Computed values

Compound	System	Method	Remark	Result
gaseous TaCl3(OH)	name: trichloro(hydroxo)tantalum	binary-encounter-Bethe (BEB) theory on Hartree-Fock orbitals with an ωB97M-V threshold	not checked against measurements; Hartree-Fock's electronic state may differ from DFT's	peak electron-impact total ionization cross section (TICS) 14.7 Å²; electron energy at the peak of the ionisation cross section 75 eV
gaseous Mn(O2CH)2	name: bis(formato)manganese	binary-encounter-Bethe (BEB) theory on Hartree-Fock orbitals with an ωB97M-V threshold	not checked against measurements; Hartree-Fock's electronic state may differ from DFT's	peak electron-impact total ionization cross section (TICS) 11.7 Å²; electron energy at the peak of the ionisation cross section 101 eV
gaseous SnOCl2	name: dichlorooxotin	binary-encounter-Bethe (BEB) theory on Hartree-Fock orbitals with an ωB97M-V threshold	-	peak electron-impact total ionization cross section (TICS) 10.6 Å²
gaseous IrF(CO)	name: carbonylfluoroiridium	binary-encounter-Bethe (BEB) theory on Hartree-Fock orbitals with an ωB97M-V threshold	not checked against measurements; Hartree-Fock's electronic state may differ from DFT's	peak electron-impact total ionization cross section (TICS) 8.79 Å²; electron energy at the peak of the ionisation cross section 93 eV
gaseous SiH3	name: silyl radical	binary-encounter-Bethe (BEB) theory on Hartree-Fock orbitals with an ωB97M-V threshold	-	peak electron-impact total ionization cross section (TICS) 4.87 Å²
gaseous YMe3	name: trimethylyttrium	binary-encounter-Bethe (BEB) theory on Hartree-Fock orbitals with an ωB97M-V threshold	not checked against measurements; Hartree-Fock's electronic state may differ from DFT's	peak electron-impact total ionization cross section (TICS) 15.2 Å²; electron energy at the peak of the ionisation cross section 66 eV
gaseous CHClBrI	name: bromochloroiodomethane	binary-encounter-Bethe (BEB) theory on Hartree-Fock orbitals with an ωB97M-V threshold	not checked against measurements	peak electron-impact total ionization cross section (TICS) 14.0 Å²; electron energy at the peak of the ionisation cross section 64 eV
gaseous SeMe2	name: dimethylselenium	binary-encounter-Bethe (BEB) theory on Hartree-Fock orbitals with an ωB97M-V threshold	not checked against measurements	peak electron-impact total ionization cross section (TICS) 10.4 Å²; electron energy at the peak of the ionisation cross section 65 eV
gaseous APTES	name: (3-aminopropyl)triethoxysilane	binary-encounter-Bethe (BEB) theory on Hartree-Fock orbitals with an ωB97M-V threshold	-	peak electron-impact total ionization cross section (TICS) 32.3 Å²
gaseous NbI4	name: niobium tetraiodide	binary-encounter-Bethe (BEB) theory on Hartree-Fock orbitals with an ωB97M-V threshold	not checked against measurements; its ionization threshold is unsure; Hartree-Fock's electronic state may differ from DFT's	peak electron-impact total ionization cross section (TICS) 24.1 Å²; electron energy at the peak of the ionisation cross section 56 eV
gaseous SiH2(AsH3)	name: (arsine)dihydridosilicon	binary-encounter-Bethe (BEB) theory on Hartree-Fock orbitals with an ωB97M-V threshold	not checked against measurements	peak electron-impact total ionization cross section (TICS) 10.1 Å²; electron energy at the peak of the ionisation cross section 54 eV
gaseous Ir(CO)(NO)	name: carbonyl(nitrosyl)iridium	binary-encounter-Bethe (BEB) theory on Hartree-Fock orbitals with an ωB97M-V threshold	not checked against measurements; its ionization threshold is unsure; Hartree-Fock's electronic state may differ from DFT's	peak electron-impact total ionization cross section (TICS) 11.4 Å²; electron energy at the peak of the ionisation cross section 85 eV
gaseous VOF3	name: trifluorooxovanadium	binary-encounter-Bethe (BEB) theory on Hartree-Fock orbitals with an ωB97M-V threshold	not checked against measurements; Hartree-Fock's electronic state may differ from DFT's	peak electron-impact total ionization cross section (TICS) 6.65 Å²; electron energy at the peak of the ionisation cross section 122 eV
gaseous PEt	name: ethylphosphorus	binary-encounter-Bethe (BEB) theory on Hartree-Fock orbitals with an ωB97M-V threshold	not checked against measurements	peak electron-impact total ionization cross section (TICS) 9.45 Å²; electron energy at the peak of the ionisation cross section 65 eV
gaseous Mn(allyl)	name: (allyl)manganese	binary-encounter-Bethe (BEB) theory on Hartree-Fock orbitals with an ωB97M-V threshold	not checked against measurements; Hartree-Fock's electronic state may differ from DFT's	peak electron-impact total ionization cross section (TICS) 11.3 Å²; electron energy at the peak of the ionisation cross section 68 eV
gaseous SnMe3(SMe)	name: (methanethiolato)trimethyltin	binary-encounter-Bethe (BEB) theory on Hartree-Fock orbitals with an ωB97M-V threshold	not checked against measurements	peak electron-impact total ionization cross section (TICS) 19.6 Å²; electron energy at the peak of the ionisation cross section 66 eV
gaseous Hf(SMe)4	name: tetrakis(methanethiolato)hafnium	binary-encounter-Bethe (BEB) theory on Hartree-Fock orbitals with an ωB97M-V threshold	not checked against measurements; Hartree-Fock's electronic state may differ from DFT's	peak electron-impact total ionization cross section (TICS) 30.1 Å²; electron energy at the peak of the ionisation cross section 66 eV
gaseous CoHF2	name: difluorohydridocobalt	binary-encounter-Bethe (BEB) theory on Hartree-Fock orbitals with an ωB97M-V threshold	not checked against measurements; Hartree-Fock's electronic state may differ from DFT's	peak electron-impact total ionization cross section (TICS) 5.12 Å²; electron energy at the peak of the ionisation cross section 126 eV
gaseous BiS	name: bismuth monosulfide	binary-encounter-Bethe (BEB) theory on Hartree-Fock orbitals with an ωB97M-V threshold	not checked against measurements	peak electron-impact total ionization cross section (TICS) 8.97 Å²; electron energy at the peak of the ionisation cross section 51 eV
gaseous BH(NMe2)2	name: bis(dimethylamino)borane	binary-encounter-Bethe (BEB) theory on Hartree-Fock orbitals with an ωB97M-V threshold	not checked against measurements	peak electron-impact total ionization cross section (TICS) 17.5 Å²; electron energy at the peak of the ionisation cross section 76 eV
gaseous CuCl(SMe2)	name: chloro(dimethyl sulfide)copper	binary-encounter-Bethe (BEB) theory on Hartree-Fock orbitals with an ωB97M-V threshold	not checked against measurements; its ionization threshold is unsure; Hartree-Fock's electronic state may differ from DFT's	peak electron-impact total ionization cross section (TICS) 14.7 Å²; electron energy at the peak of the ionisation cross section 82 eV
gaseous GeMe3(tBu)	name: (tert-butyl)trimethylgermane	binary-encounter-Bethe (BEB) theory on Hartree-Fock orbitals with an ωB97M-V threshold	not checked against measurements	peak electron-impact total ionization cross section (TICS) 22.9 Å²; electron energy at the peak of the ionisation cross section 72 eV
gaseous EtNH2	name: ethylamine	binary-encounter-Bethe (BEB) theory on Hartree-Fock orbitals with an ωB97M-V threshold	-	peak electron-impact total ionization cross section (TICS) 8.16 Å²
gaseous ZrH	name: zirconium monohydride	binary-encounter-Bethe (BEB) theory on Hartree-Fock orbitals with an ωB97M-V threshold	not checked against measurements; Hartree-Fock's electronic state may differ from DFT's; a ground state's spin is unsure	peak electron-impact total ionization cross section (TICS) 7.34 Å²; electron energy at the peak of the ionisation cross section 46 eV